Q: What does HSE give for C on Si's site next to interstitial Co in diamond cubic Si in Fd-3m (charge 0, spin 1/2, about C2v symmetry, nucleus: Si with 1 C at 1.99 Å, 1 Co at 2.37 Å and 3 Si at 2.44 to 2.46 Å, 2.37 Å from the atom with the most spin, mean of 2 alike)?
A: The N↑ − N↓ in the atom's Voronoi cell is 0.001 electrons, the p-projected spin magnetization within the atom's PAW sphere is 0.009 electrons and the atomic d spin population ρ_d (PAW sphere) is -0.006 electrons.

Task: estimate the HSE result for Mn substituting for Si (MnSi) in β-Si₃N₄ in P6₃/m (charge +1, spin 1, about Cs symmetry, nucleus: Si with 4 N at 1.72 to 1.76 Å, 3.09 Å from the atom with the most spin, mean of 2 alike).
Answer: N↑ − N↓ in the atom's Voronoi cell 0.007 electrons, spin-up minus spin-down s occupation in the atom's PAW sphere 0.002 electrons, p-projected spin magnetization within the atom's PAW sphere 0.003 electrons and atomic d spin population ρ_d (PAW sphere) 0.002 electrons

Task: estimate the r2SCAN on HSE06 geometries result for an O–O defect pair (OC–OC) in 4H-SiC (4H polytype, charge -1, spin 1/2, on the hexagonal site of C and the hexagonal site of C, about C1 symmetry, nucleus: Si with 3 C at 1.90 to 1.95 Å, 2.98 Å from the atom with the most spin).
Answer: N↑ − N↓ in the atom's Voronoi cell 0.112 electrons

Task: estimate the DD-PBE0 on HSE06 geometries result for interstitial Ag in α-quartz SiO2 in P3221 (charge 0, spin 1/2, about C2 symmetry, nucleus: Si with 4 O at 1.63 to 1.71 Å and 1 Ag at 2.46 Å, 2.46 Å from the atom with the most spin) (remark: this charge is never the stable one).
Answer: N↑ − N↓ in the atom's Voronoi cell 0.195 electrons

Q: What does DD-PBE0 on HSE06 geometries give for the Fe interstitial (Feᵢ) in α-Al₂O₃ in R3̄c (charge -1, spin 1/2, about C1 symmetry, nucleus: Fe with 3 O at 1.86 to 2.08 Å and 3 Al at 2.14 to 2.26 Å, part of the defect and with the most spin) (remark: this charge is never the stable one)?
A: The N↑ − N↓ in the atom's Voronoi cell is 1.290 electrons.

Task: estimate the r2SCAN on HSE06 geometries result for Fe substituting for In (FeIn) in bixbyite In₂O₃ in Ia3̄ (charge +2, spin 3/2, on the In site with 6 O at a mean 2.18 Å, about S6 symmetry, nucleus: In with 6 O at 2.10 to 2.33 Å, 3.33 Å from the atom with the most spin, mean of 6 alike).
Answer: N↑ − N↓ in the atom's Voronoi cell 0.006 electrons

Task: estimate the PBEsol on HSE06 geometries result for a vacancy–vacancy defect pair (VO–VSi) in zircon-type HfSiO₄ (charge -1, spin 1/2, about C1 symmetry, nucleus: Hf with 8 O at 1.92 to 2.37 Å, 4.48 Å from the atom with the most spin) (remark: this charge is never the stable one).
Answer: N↑ − N↓ in the atom's Voronoi cell 0.005 electrons

Task: estimate the DD-PBE0 on HSE06 geometries result for Ga substituting for Sn (GaSn) in cassiterite (SnO₂) (charge +1, spin 1, about C2v symmetry, nucleus: Sn with 6 O at 2.05 to 2.09 Å, 4.86 Å from the atom with the most spin, mean of 4 alike).
Answer: N↑ − N↓ in the atom's Voronoi cell 0.000 electrons

Task: estimate the PBEsol on HSE06 geometries result for an O–O defect pair (Oᵢ–Oᵢ) in m-HfO₂ (charge +1, spin 1/2, about C1 symmetry, nucleus: Hf with 8 O at 2.04 to 2.82 Å, 2.82 Å from the atom with the most spin).
Answer: N↑ − N↓ in the atom's Voronoi cell 0.003 electrons

Q: What does PBEsol on HSE06 geometries give for a vacancy–vacancy defect pair (VGe–VSi) in zinc-blende Si₀.₅Ge₀.₅ (an ordered alloy, charge -1, spin 1/2, about C1 symmetry, nucleus: Si with 3 Ge at 2.40 to 2.51 Å, 5.75 Å from the atom with the most spin) (remark: the ground state is unsure; sensitive to the k-mesh)?
A: The N↑ − N↓ in the atom's Voronoi cell is 0.005 electrons.

Q: What does HSE give for N on O's site next to interstitial H in monoclinic ZrO2 in P21/c (charge -1, spin 1/2, on the O site with 3 Zr at a mean 2.09 Å, about C1 symmetry, nucleus: Zr with 7 O at 2.03 to 2.28 Å, 3.35 Å from the atom with the most spin) (remark: this charge is never the stable one)?
A: The N↑ − N↓ in the atom's Voronoi cell is 0.057 electrons, the spin-up minus spin-down s occupation in the atom's PAW sphere is 0.004 electrons and the atomic d spin population ρ_d (PAW sphere) is 0.039 electrons.

Task: estimate the DD-PBE0 on HSE06 geometries result for a N–vacancy defect pair (NO–VLa) in A-La₂O₃ (charge +1, spin 1/2, on the O site with 4 La at a mean 2.39 Å, about C1 symmetry, nucleus: La with 7 O at 2.36 to 2.67 Å, 3.93 Å from the atom with the most spin).
Answer: N↑ − N↓ in the atom's Voronoi cell 0.005 electrons